We ran r2SCAN meta-GGA on YMg14Si in Amm2 and found that its g(E_F) is 0.39 per eV per atom.